Calculated properties

Compound	Symmetry	Theory	Elastic stiffness constant C44 [GPa]	Poisson's ratio from the Hill-averaged bulk and shear moduli	Speed of sound (longitudinal, polycrystalline) [km/s]	Transverse wave speed cT in a polycrystalline solid [km/s]	Elastic-constant Debye temperature TD [K]
Au2Cs3Br	P4/mmm	MACE-MPA-0 (machine-learned potential)	4.79	0.287	1.828	0.999	95.95